compound; symmetry; functional; remark; result; expt.
IrCa2O3; No. 71; r²SCAN; the magnetic order is undecided; "maximum local magnetic moment 0.29 μ_B; magnetization 0.08 T; magnitude of the spin polarisation of the Fermi-level density of states 23 %; energy gain of the FM state over the most stable alternative spin configuration 0.0 meV per magnetic atom"; -
Fe2ThSi2; No. 139; r2SCAN+rVV10; -; "maximum local magnetic moment 1.70 μ_B; magnetization 0.00 T; magnitude of the spin polarisation of the Fermi-level density of states 0.00 %; energy gain of the FM state over the most stable alternative spin configuration -45 meV per magnetic atom"; -
CrFe11Si4; P4mm; r²SCAN; the magnetic order is undecided; "maximum local magnetic moment 2.80 μ_B; magnetization 0.00 T; magnitude of the spin polarisation of the Fermi-level density of states 0.00 %; energy gain of the FM state over the most stable alternative spin configuration -9.9 meV per magnetic atom"; -
Sr3Fe2MoO9; P-3c1; r2SCAN+U; -; "maximum local magnetic moment 3.86 μ_B; magnetization 0.00 T; energy gain of the FM state over the most stable alternative spin configuration -227 meV per magnetic atom"; -
SmFe4Al8; I4/mmm; r²SCAN; "4f moments left out; the magnetic order is undecided"; "maximum local magnetic moment 2.05 μ_B; magnetization 0.44 T; magnitude of the spin polarisation of the Fermi-level density of states 43 %; energy gain of the FM state over the most stable alternative spin configuration 4 meV per magnetic atom"; -
CuNi6Ti; No. 123; r²SCAN; -; "maximum local magnetic moment 0.40 μ_B; magnetization 0.25 T; magnitude of the spin polarisation of the Fermi-level density of states 61 %; energy gain of the FM state over the most stable alternative spin configuration 21 meV per magnetic atom"; -
Cr3Al3Li4Sb2O16; No. 8; r2SCAN+U; -; "maximum local magnetic moment 2.42 μ_B; magnetization 0.00 T; energy gain of the FM state over the most stable alternative spin configuration -18 meV per magnetic atom"; -
ThCr2Si2-type Ni2KSe2; -; r²SCAN; -; "maximum local magnetic moment 0.97 μ_B; magnetization 0.27 T; magnitude of the spin polarisation of the Fermi-level density of states 32 %; energy gain of the FM state over the most stable alternative spin configuration 6 meV per magnetic atom"; -
HfZrFe4; F-43m; r²SCAN; -; "maximum local magnetic moment 2.49 μ_B; magnetization 0.96 T; magnitude of the spin polarisation of the Fermi-level density of states 6 %; energy gain of the FM state over the most stable alternative spin configuration 162 meV per magnetic atom"; -
FeSiB; No. 12; r²SCAN; -; "maximum local magnetic moment 1.08 μ_B; magnetization 0.00 T; magnitude of the spin polarisation of the Fermi-level density of states 0.00 %; energy gain of the FM state over the most stable alternative spin configuration -43 meV per magnetic atom"; -
V2HfO6; No. 12; r2SCANh; the magnetic order is undecided; "maximum local magnetic moment 0.72 μ_B; magnetization 0.00 T; energy gain of the FM state over the most stable alternative spin configuration -1 meV per magnetic atom"; -
inverse Heusler GaCoFe2; -; r²SCAN; -; "maximum local magnetic moment 2.79 μ_B; magnetization 1.60 T; magnitude of the spin polarisation of the Fermi-level density of states 51 %; energy gain of the FM state over the most stable alternative spin configuration 103 meV per magnetic atom"; GaCoFe2 (L2_1, Fm-3m): saturation moment per atom = 1.27 μB
RhBa3O5; No. 71; r²SCAN; the magnetic order is undecided; "maximum local magnetic moment 0.51 μ_B; magnetization 0.08 T; magnitude of the spin polarisation of the Fermi-level density of states 100 %; energy gain of the FM state over the most stable alternative spin configuration 0.0 meV per magnetic atom"; -
Ti5H; No. 65; r²SCAN; -; "maximum local magnetic moment 0.56 μ_B; magnetization 0.00 T; magnitude of the spin polarisation of the Fermi-level density of states 0.00 %"; -
CoSc3C4; No. 71; r2SCAN+rVV10; -; "maximum local magnetic moment 0.55 μ_B; magnetization 0.00 T; magnitude of the spin polarisation of the Fermi-level density of states 0.00 %; energy gain of the FM state over the most stable alternative spin configuration -5 meV per magnetic atom"; -
SnMnMgO4; No. 74; r2SCAN+U; -; "maximum local magnetic moment 4.09 μ_B; magnetization 0.00 T; energy gain of the FM state over the most stable alternative spin configuration -15.5 meV per magnetic atom"; -
MoZn6; Fm-3m; r²SCAN; -; "maximum local magnetic moment 0.15 μ_B; magnetization 0.02 T; magnitude of the spin polarisation of the Fermi-level density of states 72 %; energy gain of the FM state over the most stable alternative spin configuration 4 meV per magnetic atom"; -
Fe13Co2; C2/m; r²SCAN; -; "maximum local magnetic moment 2.86 μ_B; magnetization 2.54 T; magnitude of the spin polarisation of the Fermi-level density of states 63 %; energy gain of the FM state over the most stable alternative spin configuration 106 meV per magnetic atom"; -
ReSc6O12; No. 148; r2SCANh; the magnetic order is undecided; "maximum local magnetic moment 0.45 μ_B; magnetization 0.00 T; energy gain of the FM state over the most stable alternative spin configuration 0.0 meV per magnetic atom"; -
Mo13O33; No. 5; HSE; -; "maximum local magnetic moment 0.47 μ_B; magnetization 0.00 T"; -
Ag2TcCl6; R-3; r2SCAN+rVV10; -; "maximum local magnetic moment 2.00 μ_B; magnetization 0.00 T; energy gain of the FM state over the most stable alternative spin configuration -16 meV per magnetic atom"; -
Pt5Mn3; No. 65; r²SCAN; -; "maximum local magnetic moment 4.04 μ_B; magnetization 0.42 T; magnitude of the spin polarisation of the Fermi-level density of states 18 %; energy gain of the FM state over the most stable alternative spin configuration -132 meV per magnetic atom"; -
In3Sc7; No. 71; r²SCAN; the magnetic order is undecided; "maximum local magnetic moment 0.45 μ_B; magnetization 0.19 T; magnitude of the spin polarisation of the Fermi-level density of states 69 %; energy gain of the FM state over the most stable alternative spin configuration 2 meV per magnetic atom"; -
Mo2WO8; No. 164; r2SCANh; -; "maximum local magnetic moment 0.06 μ_B; magnetization 0.02 T"; -